Calculated properties

La3BiO6 in R-3; HSE06; theoretical band gap 3.87 eV